DFT results

amorphous Ga<sub>2</sub>O<sub>3</sub>, O atom (bonded to 4 Ga; to 3 Ga without the defect; 3.80 Å from the defect) at an O vacancy (charge +2; the missing O was bonded to 3 Ga; nearest metals Ga at 1.9 Å, Ga at 2.0 Å, Ga at 2.1 Å, Ga at 2.7 Å and Ga at 2.9 Å) / r2SCAN meta-GGA (remark: not checked against measurements; a learned potential made the glass; without the cell's charged background, about 0.2 eV higher per unit of positive charge; with the core hole its sign may differ) / ΔE<sub>B</sub>(O 1s, initial state) with respect to the pristine-film O average: 0.64 eV / initial-state ΔBE(O 1s) vs. the same atom without the defect: 0.35 eV
amorphous indium gallium oxide with an atomic In:Ga ratio of 1:1, O atom (bonded to 1 In and 2 Ga; 2.91 Å from the defect) at an O vacancy holding two H (charge 0; as two H on metals; the missing O was bonded to 2 In and 1 Ga; nearest metals Ga at 1.9 Å, In at 2.1 Å, In at 2.2 Å, Ga at 3.6 Å and In at 3.7 Å) / r2SCAN meta-GGA (remark: not checked against measurements; a learned potential made the glass; with the core hole its sign may differ) / ΔE<sub>B</sub>(O 1s, initial state) with respect to the pristine-film O average: -0.24 eV / initial-state ΔBE(O 1s) vs. the same atom without the defect: -0.12 eV
melt-quenched amorphous InGaZnO<sub>4</sub> (quench rate 3 K/ps), O atom (bonded to 3 In; to 3 In and 1 Ga without the defect; 2.63 Å from the defect) at an O vacancy (charge +2; the missing O was bonded to 1 In, 1 Ga and 1 Zn; nearest metals Zn at 2.2 Å, Ga at 2.5 Å, In at 2.7 Å, Ga at 3.2 Å and In at 3.4 Å) / r2SCAN meta-GGA (remark: not checked against measurements; a learned potential made the glass; without the cell's charged background, about 0.2 eV higher per unit of positive charge; with the core hole its sign may differ) / ΔE<sub>B</sub>(O 1s, initial state) with respect to the pristine-film O average: 0.22 eV / initial-state ΔBE(O 1s) vs. the same atom without the defect: -0.10 eV
amorphous In-Zn oxide (In:Zn = 1:3), O atom (neighbours Zn at 1.84 Å (which has 4 O), Zn at 1.84 Å (4 O), In at 2.11 Å (4 O); H at 2.26 Å; 2.26 Å from the defect) at an O vacancy holding one H (charge -1; as H on metal; the missing O was bonded to 1 In and 3 Zn; nearest metals In at 1.4 Å, Zn at 1.8 Å, Zn at 2.1 Å, Zn at 2.7 Å and Zn at 3.3 Å) / r2SCAN meta-GGA (remark: not checked against measurements; a learned potential made the glass; it may ionize in a larger cell; metals trap two of the electrons, and in HSE06 such forms are almost never as stable as charge +1; without the cell's charged background, about 0.2 eV higher per unit of positive charge; with the core hole its sign may differ) / ΔE<sub>B</sub>(O 1s, initial state) with respect to the pristine-film O average: -1.11 eV / initial-state ΔBE(O 1s) vs. the same atom without the defect: -1.66 eV
amorphous In-Ga-Zn oxide (In:Ga:Zn = 2:1:2), O atom (bonded to 2 In and 2 Zn; 3.44 Å from the defect) at interstitial H (charge -1; as a hydroxyl; nearest metals In at 2.6 Å, Zn at 2.7 Å, In at 2.7 Å, In at 2.7 Å and In at 2.8 Å) / r2SCAN meta-GGA (remark: not checked against measurements; a learned potential made the glass; it may ionize in a larger cell; metals trap two of the electrons, and in HSE06 such forms are almost never as stable as charge +1; includes a lasting rearrangement of the glass; without the cell's charged background, about 0.2 eV higher per unit of positive charge; with the core hole its sign may differ) / ΔE<sub>B</sub>(O 1s, initial state) with respect to the pristine-film O average: 0.51 eV / initial-state ΔBE(O 1s) vs. the same atom without the defect: 0.23 eV
amorphous In-Ga-Zn oxide (In:Ga:Zn = 4:1:1), O atom (bonded to 2 In, 1 Ga and 1 Zn; 3.48 Å from the defect) at interstitial H (charge -1; as a hydroxyl; nearest metals Zn at 2.2 Å, In at 2.4 Å, In at 2.6 Å, Ga at 2.7 Å and Zn at 3.2 Å) / r2SCAN meta-GGA (remark: not checked against measurements; a learned potential made the glass; the structure isn't a minimum in HSE06; metals trap two of the electrons, and in HSE06 such forms are almost never as stable as charge +1; includes a lasting rearrangement of the glass; without the cell's charged background, about 0.2 eV higher per unit of positive charge; with the core hole its sign may differ) / ΔE<sub>B</sub>(O 1s, initial state) with respect to the pristine-film O average: 0.33 eV / initial-state ΔBE(O 1s) vs. the same atom without the defect: -0.04 eV
amorphous mixed oxide of indium, gallium and zinc in the atomic proportions 2:1:1, O atom (bonded to 1 In and 3 Zn; 3.54 Å from the defect) at interstitial H (charge +1; as a hydroxyl; nearest metals Zn at 2.3 Å, In at 2.6 Å, In at 2.7 Å, In at 2.9 Å and In at 2.9 Å) / r2SCAN meta-GGA (remark: not checked against measurements; a learned potential made the glass; without the cell's charged background, about 0.2 eV higher per unit of positive charge; with the core hole its sign may differ) / ΔE<sub>B</sub>(O 1s, initial state) with respect to the pristine-film O average: 0.05 eV / initial-state ΔBE(O 1s) vs. the same atom without the defect: 0.05 eV
amorphous indium zinc oxide with an atomic In:Zn ratio of 1:2, O atom (bonded to 1 In and 3 Zn; 2.85 Å from the defect) at an O vacancy holding two H (charge 0; as two H on metals; the missing O was bonded to 2 In and 2 Zn; nearest metals Zn at 1.9 Å, In at 2.1 Å, In at 2.2 Å, Zn at 3.0 Å and Zn at 3.3 Å) / r2SCAN meta-GGA (remark: not checked against measurements; a learned potential made the glass; with the core hole its sign may differ) / ΔE<sub>B</sub>(O 1s, initial state) with respect to the pristine-film O average: -0.17 eV / initial-state ΔBE(O 1s) vs. the same atom without the defect: 0.11 eV
amorphous In-Zn oxide (In:Zn = 1:5), O atom (bonded to 2 In and 3 Zn; 3.76 Å from the defect) at interstitial H (charge +1; as a hydroxyl; nearest metals Zn at 2.4 Å, Zn at 2.5 Å, Zn at 2.5 Å, Zn at 2.6 Å and Zn at 2.7 Å) / r2SCAN meta-GGA (remark: not checked against measurements; a learned potential made the glass; includes a lasting rearrangement of the glass; without the cell's charged background, about 0.2 eV higher per unit of positive charge; with the core hole its sign may differ) / ΔE<sub>B</sub>(O 1s, initial state) with respect to the pristine-film O average: -0.08 eV / initial-state ΔBE(O 1s) vs. the same atom without the defect: 0.06 eV
amorphous gallium zinc oxide with an atomic Ga:Zn ratio of 1:5, O atom (bonded to 1 Ga and 2 Zn; 3.13 Å from the defect) at an O vacancy (charge +2; the missing O was bonded to 1 Ga and 2 Zn; nearest metals Zn at 2.3 Å, Zn at 2.6 Å, Zn at 2.7 Å, Zn at 2.7 Å and Ga at 3.1 Å) / r2SCAN meta-GGA (remark: not checked against measurements; a learned potential made the glass; includes a lasting rearrangement of the glass; without the cell's charged background, about 0.2 eV higher per unit of positive charge; with the core hole its sign may differ) / ΔE<sub>B</sub>(O 1s, initial state) with respect to the pristine-film O average: -0.17 eV / initial-state ΔBE(O 1s) vs. the same atom without the defect: 0.46 eV
amorphous indium zinc oxide with an atomic In:Zn ratio of 1:1, O atom (bonded to 2 In and 1 Zn; 3.75 Å from the defect) at interstitial H (charge -1; as a hydroxyl; nearest metals Zn at 2.4 Å, Zn at 2.4 Å, Zn at 2.5 Å, In at 2.7 Å and In at 3.0 Å) / r2SCAN meta-GGA (remark: not checked against measurements; a learned potential made the glass; it may ionize in a larger cell; metals trap two of the electrons, and in HSE06 such forms are almost never as stable as charge +1; without the cell's charged background, about 0.2 eV higher per unit of positive charge; with the core hole its sign may differ) / ΔE<sub>B</sub>(O 1s, initial state) with respect to the pristine-film O average: -0.35 eV / initial-state ΔBE(O 1s) vs. the same atom without the defect: -0.12 eV
amorphous gallium zinc oxide with an atomic Ga:Zn ratio of 2:1, O atom (bonded to 2 Ga and 1 Zn; 2.56 Å from the defect) at an O vacancy (charge +2; the missing O was bonded to 3 Ga; nearest metals Ga at 2.4 Å, Ga at 2.5 Å, Ga at 2.6 Å, Ga at 2.8 Å and Zn at 3.0 Å) / r2SCAN meta-GGA (remark: not checked against measurements; a learned potential made the glass; includes a lasting rearrangement of the glass; without the cell's charged background, about 0.2 eV higher per unit of positive charge; with the core hole its sign may differ) / ΔE<sub>B</sub>(O 1s, initial state) with respect to the pristine-film O average: 0.25 eV / initial-state ΔBE(O 1s) vs. the same atom without the defect: 0.29 eV
amorphous mixed oxide of indium, gallium and zinc in the atomic proportions 2:1:3, O atom (bonded to 3 In and 1 Zn; to 2 In, 1 Ga and 1 Zn without the defect; 3.37 Å from the defect) at interstitial H (charge +1; as a hydroxyl; nearest metals Zn at 2.4 Å, Zn at 2.4 Å, In at 2.7 Å, In at 2.8 Å and In at 2.8 Å) / r2SCAN meta-GGA (remark: not checked against measurements; a learned potential made the glass; without the cell's charged background, about 0.2 eV higher per unit of positive charge; with the core hole its sign may differ) / ΔE<sub>B</sub>(O 1s, initial state) with respect to the pristine-film O average: -0.02 eV / initial-state ΔBE(O 1s) vs. the same atom without the defect: 0.24 eV
amorphous mixed oxide of indium, gallium and zinc in the atomic proportions 1:1:2, O atom (bonded to 2 In, 1 Ga and 1 Zn; 3.71 Å from the defect) at interstitial H (charge -1; as a hydroxyl; nearest metals Ga at 2.4 Å, In at 2.6 Å, Zn at 2.9 Å, Ga at 3.1 Å and Ga at 3.3 Å) / r2SCAN meta-GGA (remark: not checked against measurements; a learned potential made the glass; metals trap two of the electrons, and in HSE06 such forms are almost never as stable as charge +1; includes a lasting rearrangement of the glass; without the cell's charged background, about 0.2 eV higher per unit of positive charge; with the core hole its sign may differ) / ΔE<sub>B</sub>(O 1s, initial state) with respect to the pristine-film O average: 0.41 eV / initial-state ΔBE(O 1s) vs. the same atom without the defect: -0.07 eV
amorphous mixed oxide of indium, gallium and zinc in the atomic proportions 5:1:6, O atom (bonded to 1 In and 3 Zn; 3.29 Å from the defect) at interstitial H (charge -1; as a hydroxyl; nearest metals Zn at 2.4 Å, In at 2.6 Å, In at 2.8 Å, In at 2.9 Å and In at 3.1 Å) / r2SCAN meta-GGA (remark: not checked against measurements; a learned potential made the glass; metals trap two of the electrons, and in HSE06 such forms are almost never as stable as charge +1; includes a lasting rearrangement of the glass; without the cell's charged background, about 0.2 eV higher per unit of positive charge; with the core hole its sign may differ) / ΔE<sub>B</sub>(O 1s, initial state) with respect to the pristine-film O average: 0.38 eV / initial-state ΔBE(O 1s) vs. the same atom without the defect: 0.41 eV
amorphous mixed oxide of indium, gallium and zinc in the atomic proportions 1:3:2, O atom (bonded to 2 In and 1 Ga; 3.53 Å from the defect) at interstitial H (charge +1; as a hydroxyl; nearest metals Zn at 2.4 Å, Ga at 2.4 Å, In at 2.7 Å, Zn at 3.1 Å and In at 3.1 Å) / r2SCAN meta-GGA (remark: not checked against measurements; a learned potential made the glass; without the cell's charged background, about 0.2 eV higher per unit of positive charge; with the core hole its sign may differ) / ΔE<sub>B</sub>(O 1s, initial state) with respect to the pristine-film O average: -0.40 eV / initial-state ΔBE(O 1s) vs. the same atom without the defect: 0.04 eV